Calculated properties

Si on Se's site in free-standing monolayer 1T-ZrSe2 by rev-vdW-DF2 (remark: depends on the cell's size; a carrier spreads over the cell; one charge is never the lowest in HSE06 (negative U); such values missed their lab check) => trap level E_t − E_v (-/0) 0.83 eV, trap depth E_c − E_t (-/0) -0.37 eV, CTL (0/-1) w.r.t. vacuum -4.93 eV
nitrided SiO2 on the (0001) and (000-1) faces of 4H-SiC, Si atom (bonded to 2 O at 1.64 Å, 1 C at 1.86 Å and 1 Si at 2.53 Å; 1.5 Å from the defect's centre; 1.0 Å into the amorphous SiO2 from the interface at the C face (000-1) of 4H-SiC) at an O vacancy (charge 0; 1.5 Å into the amorphous SiO2 from the interface at the C face (000-1) of 4H-SiC) in a stack by r2SCAN ΔSCF on HSE06 geometries (remark: atoms' shifts narrowly missed their lab check; one small model of the interface; the frozen core made Si's shifts 12% too large in test molecules; includes this model's interface dipole) => Si 2p core-level shift (CLS) referenced to the average binding energy inside the 4H-SiC with the defect absent 1.15 eV
Ta5N6 (space group P63/mcm, #193), O interstitial defect (O_i), another low-energy site, O with 4 Ta and 6 N neighbors, 1.79 Å from the nearest ideal Ta lattice position by DFT-r2SCAN (remark: the real crystal is probably full of vacancies, unlike this ideal one) => d_min(O-Ta) 1.94 angstrom, d_min(O-N) 2.20 angstrom
In-Ga-O in the amorphous phase (In:Ga at. ratio 1:1), O atom (bonded to 2 In and 1 Ga; 2.82 Å from the defect) at an O vacancy with one H 2.1 Å away (charge -1; as H on metal; the missing O was bonded to 3 Ga; the metals nearest to the vacant site are Ga at 1.7 Å, In at 1.7 Å, Ga at 2.7 Å, Ga at 3.3 Å and Ga at 3.4 Å) by DFT-r2SCAN (remark: not checked against measurements; a learned potential made the glass; metals trap two of the electrons, and in HSE06 such forms are almost never as stable as charge +1; includes a lasting rearrangement of the glass; without the cell's charged background, about 0.2 eV higher per unit of positive charge; with the core hole its sign may differ) => O 1s XPS binding energy shift (initial-state approximation) referenced to the mean of all O sites in the defect-free film 0.37 eV, O 1s BE shift (initial state only, same atom, defective minus pristine) -0.16 eV
reaction cyclo[C(CH2CH3)(Si)CHCHCHCH]* → (EtCp)* + Si* on Co/Si-terminated CoSi2(110) by harmonic transition-state theory on r2SCAN+rVV10//rev-vdW-DF2 (remark: the same calculation in rev-vdW-DF2 missed its lab check on barriers) => log10 k_f(200 °C) in s⁻¹ 4.8, log10 k_f(300 °C) in s⁻¹ 6.2, log10 k_f(400 °C) in s⁻¹ 7.2, 300 °C reverse rate constant per site at unit coverages, log10(k/s⁻¹) 5.3
substrate-free single-layer h-BN, one impact of a neutral 25 eV Ar atom, incident along the normal, aimed at a point 0.1 Å from the middle of the widest gap between the top atoms, on a line that passes 1.35 Å from N at the top and 1.38 Å from B at the top, slab at 0 K, depths below the host's highest atom, negative above it by r2SCAN molecular dynamics (remark: one trajectory, not a mean) => increase in potential energy at t = 75.9 fs 9.83 eV, increase in potential energy at t = 100.5 fs 14.24 eV, increase in potential energy at t = 142.5 fs 10.13 eV
AlN, substitutional Cd impurity at the Al site (Cd_Al), charge +1, spin 1, about C1 symmetry, nucleus: Al with 4 N at 1.87 to 1.89 Å, 1.89 Å from the atom with the most spin, the higher in isotropic coupling's size of 2 such by r2SCAN on HSE06 geometries (remark: the isotropic part lacks core polarization) => a_iso(²⁷Al) -12.7 MHz, ²⁷Al anisotropic hyperfine constant b (A∥ = a + 2b) 0.55 MHz
Al(111) (clean surface), N atom (bonded to 2 C and Ti; one of 2 alike) of intact adsorbed Ti(NMe2)4, surface coverage 0.91 nm⁻² by r2SCAN on r2SCAN+rVV10 geometries (remark: partly dissociated, with a bond stretched by over 18%; the hole is probably overscreened in this small cell) => final-state Bader charge of N, including the core-hole charge -1.17 e, Bader electrons gained by the adsorbate upon core-hole creation (overestimates the charge transfer) 0.77
GaAs (space group F-43m), O on As's site at the Ga core of the perfect 60° dislocation, Burgers vector 1/2⟨110⟩, line along ⟨110⟩, glide plane (111), core structure: glide set, with a 5/7 ring and a single period, one defect per 16.0 Å of line by dielectric-dependent r2SCAN hybrid on r2SCAN geometries (remark: the same calculation in r2SCAN missed its lab check in Si; includes the potential of a charged line, which depends on the cell) => binding energy to the dislocation (positive = attractive) for a mid-gap Fermi level, charge state -1 at the core and +1 in the bulk 1.62 eV
oxygen interstitial (O_i) in amorphous In-Ga oxide with In:Ga = 2:1, mean across sites by HSE06 (relaxed in HSE06) (remark: a learned potential made the glass; not checked against measurements; it may sooner change its charge at most sites; a lower hop is often missed) => lowest single-hop barrier (charge 0, the O-O bond passes to another pair of O) 1.39 eV
diamond cubic Si (space group Fd-3m), S on Si's site next to interstitial C, in its lowest form at each charge by DFT-HSE06 => ΔV_rel (q = +1, E_F = E_V) 6.1 Å³, relaxation volume ΔV_rel of the +1 charge state, Fermi energy at the conduction band edge 3.2 Å³, minimum dE_f/dε over defect orientations for biaxial tensile strain in the (001) plane, q = +1, E_F at the VBM -136 meV/%, max. slope of formation energy vs. (001) biaxial tensile strain across orientational variants of the defect, q = +1, E_F = VBM 132 meV/%, rate of change of the formation energy with uniaxial-stress tensile strain along [110], q = +1, Fermi energy at the valence band edge, lowest value over orientations -75 meV/%, max ∂E_form/∂ε for [110] uniaxial stress, tension positive, maximum taken over orientations, charge state q = +1, ε_F = VBM 88 meV/%
an adatom of Cr on free-standing monolayer 1T-PtSe2 by DFT-HSE06 (remark: the same atoms are lower as another defect; a hybrid suits the metal reservoir poorly; not checked against measurements) => E_f(q = 0), μ_Cr = μ(bcc Cr) 1.38 eV
BP (space group F-43m), In on B's site at the B core of the 30° Shockley partial, Burgers vector 1/6⟨112⟩, line along ⟨110⟩, glide plane (111), core structure: glide set, with its core atoms paired along the line, one defect per 12.8 Å of line by dielectric-dependent r2SCAN hybrid on r2SCAN geometries (remark: the same calculation in r2SCAN missed its lab check in Si) => segregation energy to the dislocation for charge state 0, sign chosen so that positive means attraction 1.28 eV
gaseous InMe2(iPr-amd), name: (N,N'-diisopropylacetamidinato)dimethylindium by binary-encounter-Bethe (BEB) theory on Hartree-Fock orbitals with an ωB97M-V threshold (remark: this method missed its lab check) => maximum total electron ionization cross section σ_max 34.1 Å²
transition state of the oxygen-transfer reaction Ir(CH2CHCH2)(CO)3 + N2O → IrO(CH2CHCH2)(CO)3 + N2 in the gas phase, S = 0 pathway, step 2 of 2 by ωB97X-D3(BJ) => imaginary frequency magnitude 158 cm^-1, C···O separation in the shorter of the additional bonds joining the reactants 2.16 angstrom, Mayer BO (C-O, shorter additional reactant–reactant bond) 0.23, length of the longer additional bond between the reactants (C-O) 3.69 angstrom, MBO(C–O) for the longer additional inter-reactant bond 0.16, overall charge on the first reactant's atoms by Hirshfeld (stockholder) partitioning 0.42 e
bare tetragonal SrTiO3(001), TiO2-ended, ordered monolayer of the alcohol C8H18O (R-OH → RO* + H*, R = octyl, H* on a surface anion), 3.3 molecules/nm², 1 per cell by rev-vdW-DF2 (remark: this kind of calculation missed its lab check; such tilts were far too large) => off-normal tilt of the molecular chains 56 deg
La- and H-doped o-Hf0.5Zr0.5O2 (Pca2₁), La on 6.25% of cation sites and H on 3.12% of anion sites, fully relaxed, single Hf15Zr15La2O62H2 SQS by r2SCAN+rVV10 => effective number of nearest neighbors of O 3.3, d_mean(O), bond length 2.143 angstrom, effective number of nearest neighbors of H 2.9, d_mean(H), bond length 2.100 angstrom
reaction 1.362 W(s) + CO(g) → 0.02128 W17O47(s) + WC(s) by rev-vdW-DF2 (remark: not checked against measurements) => reaction energy (electronic) -2.87 eV, reaction free energy at 200 °C with each gas at 1 bar -1.94 eV, reaction free energy at 300 °C with each gas at 1 bar -1.75 eV, reaction free energy at 400 °C with each gas at 1 bar -1.57 eV
reaction between H2O and Ga(OH)2(NHGaCl2(H2O))(H2O) in water yielding Ga(OH)2(NH2)(H2O) and GaCl2(OH)(H2O), 1 molar in pure water, molecules treated as undissociated, explicit solvent omitted by PBE0-D3(BJ)/SMD//B3LYP-D4 (remark: checked against only a few measurements) => G(products) − G(reactants) at 25 °C 5.1 kJ mol⁻¹
rhombohedral YOF (space group R-3m, #166), substitutional K impurity at the Y site (K_Y) by DFT-r2SCAN => d_NN(K–O) at q = +2 2.48 angstrom, Δr(K) from the lattice site, q = +2 0.06 angstrom, d_NN(K–F) at q = +1 2.33 angstrom, Δr(K) from the lattice site, q = +1 0.51 angstrom, d_NN(K–F) at q = -1 2.42 angstrom, Δr(K) from the lattice site, q = -1 0.22 angstrom
cubic BAs (space group F-43m), interstitial H, net spin 1 μB at charge 0 and 0 μB at charge -1, in a metastable form at charge -1 by DFT-HSE06 => trap level E_t − E_v (-/0) 1.51 eV, trap depth E_c − E_t (-/0) 0.31 eV
Ti (space group P63/mmc, #194), substrate-free layer, 3.01 nm thick, parallel to the (0001) plane, 13-layer slab at 300 K, current in the [11-20] direction, from site projections within atomic spheres by DFT-r2SCAN (remark: magnetic here, unlike the bulk, perhaps spuriously; functionals differ widely on its moments) => proportion of the total ballistic conductance G_bal in atomic plane 7, counting from the top 8.0 %, proportion of the total ballistic conductance G_bal in atomic plane 8, counting from the top 8.1 %, proportion of the total ballistic conductance G_bal in atomic plane 9, counting from the top 8.2 %, proportion of the total ballistic conductance G_bal in atomic plane 10, counting from the top 7.4 %, proportion of the total ballistic conductance G_bal in atomic plane 11, counting from the top 7.9 %, proportion of the total ballistic conductance G_bal in atomic plane 12, counting from the top 7.2 %
α-cristobalite SiO2(101) with 4.9 single silanols per nm², F atom (in a molecule with no bond to the surface; bonded to I; F-I 1.89 Å; one of 4 alike) of intact adsorbed IF5, coverage 0.61 per nm² by r2SCAN on r2SCAN+rVV10 geometries => ground-state Bader charge of F -0.61 e, final-state Bader charge of F, including the core-hole charge 0.04 e, Bader electrons gained by the adsorbate upon core-hole creation (overestimates the charge transfer) 0.10, range of initial-state F 1s core-level shifts among like atoms (max − min) 0.23 eV
surface reaction SiH(CH3)3_ads → Si(CH3)3_ads + H_ads on Mo(110) with 2.9 × 10¹⁴ cm⁻² of preadsorbed (CH3)3CN, 1.75 nm² of surface per periodic cell by rev-vdW-DF2 (remark: this method missed its lab check on clean surfaces' barriers; the clean surface's value is doubtful; the saddle is mainly another motion than the bond's breaking; the clean surface's cell may differ in width) => E_TS(covered) − E_TS(clean), both relative to the gas phase 0.42 eV
initially clean Cu(111) with 4.6 O atoms added per nm², recoil ejection of CuO from the surface, kick along the outward normal to the group CuO as a whole with ligands that it shared with its neighbours, which has 9 Cu-Cu and 2 O-Cu bonds to the surface and whose Cu lies 1.10 Å below the highest atom, 0.66 nm² cell at 0 K by DFT-r2SCAN (remark: this method missed its lab check on differences between elements' cohesive energies) => energy cost of removing a neutral CuO group with both fragment and surface held rigid 6.36 eV
the reaction N2H4* → NH2NH* + H* on Ir(111) precovered with 1.9 (Cp) per nm², 1.61 nm² cell by harmonic transition-state theory on RPBE//rev-vdW-DF2 (remark: the layer has a lower arrangement that the search missed; any barrier to entering the layer is left out) => log10 of the reactive uptake coefficient at 300 °C, excluding site blocking by the layer -8.5
IrSi (space group Pnma, #62), vacancy-mediated migration of Pt, Si-site species + V_Si pair, cell setting with b < a < c by DFT-r2SCAN => Bader atomic charge of platinum in the transition-state configuration -0.66 e, magnetic moment of Pt at the transition state 0 μ_B, saddle-point relaxation volume 3.7 Å³, minimum Pt-Si distance at the transition state 2.27 angstrom, minimum Pt-Ir distance at the transition state 2.60 angstrom
B at the Cu(111)/Ta-terminated rock-salt TaN(111) coincidence interface, 1 solute per 0.72 nm², 13:9 surface unit cell match, twist angle 13.9°, TaN strain -2.3% and -2.3% by RPBE (remark: not checked against measurements; an idealized interface, with no sites tried inside the TaN; the partner has distorted) => solute trapping energy at the most stable trap site relative to an interstitial site in bulk Cu, negative if trapped -1.34 eV
ordered Hf0.5Zr0.5O2 (space group Pc, #7), Al-Sr pair (Al_Hf–Sr_Hf), polar orthorhombic phase, Hf and Zr in alternate (001) planes, charge -3, atom: Sr with 8 O at 2.34 to 3.06 Å, part of the defect by DFT-r2SCAN => ground-state Bader charge of Sr 1.58 e
Ge, substitutional Cd (Cd_Ge), at the measured lattice, charge -1, spin 1/2, about Cs symmetry, nucleus: Ge with 4 Ge at 2.43 to 2.46 Å, 6.28 Å from the atom with the most spin by r2SCAN on HSE06 geometries (remark: probably depends on the cell's size; sensitive to the k-mesh) => atomic spin population (Voronoi partitioning) 0.014 electrons
amorphous HfO2 bearing 6.7 fluorine atoms per square nanometer, surface Hf atom (bonded to 3 O and 3 F, and to N of the adsorbate; 2.7 Å below the adsorbate-free surface's top heavy atom) beside intact adsorbed NH3, surface coverage 0.84 nm⁻² by HSE06 ΔSCF on r2SCAN+rVV10 geometries (remark: its lab check passed, but had no case like this; one small patch, and a learned potential made the glass; the surface is metastable, as it has a lower form; a bond of the surface opens; less sure for a transition metal in a compound) => Hf 4f7/2 core-level shift with respect to the substrate line 0.64 eV
Ru solute at the Σ9 (114)[1-10] STGB in bcc W, solute in place of W, solute density per area 4.69 nm⁻² by r2SCAN + Landauer transport (remark: this method missed its lab check on pure metals' clean boundaries; the functionals differ widely on the added resistance; may not be converged) => excess specific resistance relative to the clean boundary -0.010 fΩ m², specific resistance (resistance × area) 1.31 fΩ m², ⟨R⟩, average electron reflection probability 53.3 %, Landauer G/A 0.4063 ×10¹⁵ S/m²